## rubidium thallium plutonium oxide Rb2Tl3PuO6 [C2/m]
DFT (r2SCAN) results
absolute value of the spin moment μS at the Pu site (SOC included): 1.03 Bohr magnetons
total spin magnetic moment with spin-orbit coupling: 0.95 μB per formula unit

## TaRhPt2 [Amm2]
DFT (r2SCAN) results
remark: metallic, and in good metals electrons carry most of the heat
Pugh's ratio B/G: 2.52
vl: 4.89 km s⁻¹
transverse speed of sound: 2.49 km s⁻¹
vm: 2.79 km s⁻¹
Debye temperature TD: 335 K
κ_min: 0.90 W/(m·K)

## CsMnICl6 [C2]
r2SCAN+U+rVV10 shifted to the HSE06 gap results
calculated absorption threshold measured from the band-gap energy: 0.01 eV
photon energy hν at the 10 per micron onset of direct absorption: 2.03 eV
coefficient of direct absorption for 589 nm light: 11 per μm
η_max of an ideal 0.5 μm thick solar cell (direct transitions only): 31.5 %

## zirconium copper arsenide ZrCu2As2 [P-3m1]
hybrid DFT (HSE06) results
calculated band-gap energy: 0.00 eV

## La5YIn6 intermetallic [Immm]
DFT (r2SCAN) results
intraband plasma frequency: 2.82 eV
√⟨v_F²⟩: 4.54 ×10⁵ m/s
λ × ρ0: 33.4 ×10⁻¹⁶ Ω m²
minimum unscreened plasma frequency: 2.60 eV
largest principal plasma frequency: 3.06 eV
resistivity × MFP along the best axis: 28.2 ×10⁻¹⁶ Ω m²

## SrCaSn intermetallic [P21/m]
DFT (r2SCAN) results
modulus of rigidity (G): 22.5 GPa
E: 54.7 GPa
Poisson's ratio (μ): 0.22
mass density: 3.87 g/cc
inverse volume compressibility: 32.2 GPa
AU: 0.12

## ThGa2 intermetallic [I41/amd]
DFT (r2SCAN) results
DOS at the Fermi level (SOC included): 0.11 per eV per atom

## LaZnFeSnO6 [Pc]
r2SCAN+U results
distance to the convex hull: 120 meV/atom
mass density: 6.39 g/cc
DFT+SOC formation energy: -2.245 eV atom⁻¹

## ZrPdCuAl intermetallic [P63mc]
DFT (r2SCAN) results
Im ε_inter at ħω = 3 eV: 17
Im ε_inter at ħω = 5 eV: 9.4

## silver copper fluoride AgCu2F5 [Cmcm]
DFT (r2SCAN) results
stiffness coefficient c44: 5.3 GPa
stiffness coefficient c55: 37.5 GPa
stiffness coefficient c66: 7.4 GPa

## frolovite (Ca[B(OH)4]2)
r2SCAN+rVV10 results
effective electron mass at 14° to the [1−1−1] direction: 0.51 m_0
effective electron mass at 5° to the [11−1] direction: 0.55 m_0
effective electron mass at 16° to the [101] direction: 0.57 m_0

## ScPd6Al5 intermetallic [Cmmm]
DFT (r2SCAN) results
stiffness coefficient c44: 75.1 GPa
stiffness coefficient c55: 77.1 GPa
stiffness coefficient c66: 29.6 GPa

## calcium silver oxide Ca5AgO6 [C2/m]
hybrid DFT (HSE06) results
largest sphere-integrated Ag moment magnitude: 0.41 Bohr magnetons
largest sphere-integrated O moment magnitude: 0.16 Bohr magnetons

## strontium nickel platinum antimonide Sr2NiPt4Sb3 [P-4m2]
DFT (r2SCAN) results
Fermi-level DOS projected onto Sr 4d orbitals (per eV per Sr atom): 0.36
Fermi-level DOS projected onto Ni 3d orbitals (per eV per Ni atom): 1.24
Fermi-level DOS projected onto Pt 5d orbitals (per eV per Pt atom): 0.34
Fermi-level DOS projected onto Sb 5s orbitals (per eV per Sb atom): 0.045
Fermi-level DOS projected onto Sb 5p orbitals (per eV per Sb atom): 0.42

## Cu2ZrTeSeS [C2/m]
DFT (r2SCAN) results
average atomic basin volume of copper from Bader analysis: 14.2 Å^3
average atomic basin volume of zirconium from Bader analysis: 13.9 Å^3
average atomic basin volume of tellurium from Bader analysis: 33.3 Å^3
average atomic basin volume of selenium from Bader analysis: 32.7 Å^3
average atomic basin volume of sulfur from Bader analysis: 28.9 Å^3

## ScZn8 intermetallic [I4/mmm]
DFT (r2SCAN) results
average atomic basin volume of scandium from Bader analysis: 11.4 Å^3
average atomic basin volume of zinc from Bader analysis: 15.5 Å^3

## Fe2(SO4)3 [R-3]
r2SCAN+U results
band gap pressure coefficient: 38.3 meV/GPa
calculated hydrostatic deformation potential of the gap (dE_g/dlnV): -1.97 eV
calculated aV (lowest direct gap): -2.00 eV
d(log moment)/d(log volume): -0.01
inverse volume compressibility: 51.4 GPa

## nickel silicide Ni5Si [C2/m]
DFT (r2SCAN) results
d(log moment)/d(log volume): 2.29
inverse volume compressibility: 229 GPa

## potassium holmium yttrium oxide K3Ho2YO6 [C2/m]
r2SCAN shifted to the HSE06 gap results
refractive index at 589 nm normal to the ab plane: 1.78
refractive index at 589 nm for light polarized along a: 1.85
nb(589 nm): 1.85

## Tl2SrNpBr8 [P2/m]
hybrid DFT (HSE06) results
calculated band-gap energy: 1.99 eV

## cesium rubidium cadmium bromide Cs2RbCd2Br7 [I4/mmm]
r2SCAN+rVV10 results
V/N: 35.4 Å³ per atom

## Ca2ScInO5 [Cmc21]
DFT (r2SCAN) results
Pugh's ratio B/G: 2.22
vl: 5.48 km s⁻¹
transverse speed of sound: 2.91 km s⁻¹
vm: 3.25 km s⁻¹
Debye temperature TD: 406 K
κ_min: 1.1 W/(m·K)

## Sc5Bi intermetallic [Cmmm]
DFT (r2SCAN) results
n(Sc 3d) per atom summed over filled states: 1.9
Sc 3d-band center vs. EF (occupied states): -1.09 eV
n(Bi 6s) per atom summed over filled states: 1.7
Bi 6s-band center vs. EF (occupied states): -11.71 eV
n(Bi 6p) per atom summed over filled states: 4.0
Bi 6p-band center vs. EF (occupied states): -3.46 eV

## HfPt2Cu [I4/mmm]
DFT (r2SCAN) results
absorption cross section per unit volume of a small sphere in water from 400 to 700 nm: 9.8 μm²/μm³
absorption cross section per unit volume of a small sphere in water from 700 to 1350 nm: 4.5 μm²/μm³

## MgIr2Zn intermetallic [C2/m]
DFT (r2SCAN) results
Im ε_inter at ħω = 0.5 eV: 28
Im ε_inter at ħω = 0.75 eV: 33
Im ε_inter at ħω = 1 eV: 27
Im ε_inter at ħω = 1.25 eV: 20
Im ε_inter at ħω = 1.5 eV: 20
Im ε_inter at ħω = 2 eV: 25

## LiNpClF4 [C2/m]
DFT (r2SCAN) results
distance between the nearest lithium and fluorine atoms: 1.82 Å
distance between the nearest neptunium and fluorine atoms: 2.12 Å
distance between the nearest neptunium and chlorine atoms: 2.74 Å

## Sr2Pt3 intermetallic [Cmce]
DFT (r2SCAN) results
remark: metallic, and in good metals electrons carry most of the heat
Pugh's ratio B/G: 2.59
vl: 3.54 km s⁻¹
transverse speed of sound: 1.79 km s⁻¹
vm: 2.00 km s⁻¹
Debye temperature TD: 209 K
κ_min: 0.49 W/(m·K)

## 6H-RbMgCl3 [P63/mmc]
r2SCAN+rVV10 results
energy separation ΔE to the next valence band: 0.00 eV

## Ca2PtGa [P21/m]
DFT (r2SCAN) results
d(log moment)/d(log volume): 0.63
inverse volume compressibility: 49.1 GPa

## Mn2Si2O7 [Cmcm]
r2SCAN+U results
EFG Vzz (Si): 3.48 ×10²¹ V/m²
EFG asymmetry (Si): 0.79

## lanthanum yttrium phosphide La2YP3 [I4/mmm]
r2SCAN+rVV10 results
modulus of rigidity (G): 52.2 GPa
E: 129 GPa
Poisson's ratio (μ): 0.23
mass density: 4.87 g/cc
inverse volume compressibility: 80.9 GPa
AU: 0.56

## Pd3Pt4 intermetallic [Immm]
DFT (r2SCAN) results
V/N: 15.1 Å³ per atom